Computed values

an extra Pb atom in amorphous InGaZnO4, mean over cells' lowest sites; r²SCAN (remark: not checked against measurements; a learned potential made the glass; inside a band); (+2/+4) charge transition level above the VBM -0.04 eV
cristobalite-like GeSe2 (space group I-42d), interstitial Si; DD-RSH-CAM (remark: a lower state may be missing; a charge may not be stable; this method missed its lab check); (+1/+2) charge transition level above the VBM 1.28 eV; (+1/+2) charge transition level below the CBM 1.59 eV; (0/+1) charge transition level above the VBM 1.32 eV; (0/+1) charge transition level below the CBM 1.55 eV; (-1/0) charge transition level above the VBM 1.67 eV; (-1/0) charge transition level below the CBM 1.21 eV
zirconium(IV) oxide (space group P4₂/nmc, No. 137), Moᵢ center; HSE06 (remark: a lower state may be missing; less sure for a partly filled d or f shell; a charge may not be stable; the host's gap may be too narrow; this method missed its lab check); (+3/+4) charge transition level above the VBM 2.57 eV; (+3/+4) charge transition level below the CBM 3.17 eV; (+2/+3) charge transition level above the VBM 2.71 eV; (+2/+3) charge transition level below the CBM 3.03 eV
C-type yttrium sesquioxide, Agᵢ center; HSE06 (remark: a lower state may be missing; the carriers may be the host's own; less sure for a partly filled d or f shell; the host's gap may be too narrow; this method missed its lab check); (+1/+2) charge transition level above the VBM 0.86 eV; (+1/+2) charge transition level below the CBM 4.79 eV
wurtzite gallium mononitride (space group P6₃mc, No. 186), Na_Ga center, total magnetization (μB): 1 for q = -1, 0 for q = -2; HSE06; (-2/-1) charge transition level above the VBM 1.25 eV; (-2/-1) charge transition level below the CBM 1.96 eV
freestanding 2H-phase WS₂ monolayer with one S atom replaced by C under 4% in-plane biaxial tension; r²SCAN+rVV10 (remark: such values missed their lab check); (-1/0) charge transition level above the VBM 1.02 eV; (-1/0) charge transition level below the CBM 0.00 eV; CTL (0/-1) w.r.t. vacuum -4.67 eV
fluorite calcium difluoride, Y_Ca center; DD-RSH-CAM (remark: a lower state may be missing; the host's gap may be too wide; this method missed its lab check); (0/+1) charge transition level above the VBM 11.86 eV; (0/+1) charge transition level below the CBM 1.48 eV; (-1/0) charge transition level above the VBM 12.52 eV; (-1/0) charge transition level below the CBM 0.82 eV
zinc blende indium monophosphide (space group F4̄3m, No. 216), Re_In center; HSE06 (remark: spin-orbit coupling matters here, and is left out; less sure for a partly filled d or f shell); (0/+1) charge transition level above the VBM 0.52 eV; (0/+1) charge transition level below the CBM 0.90 eV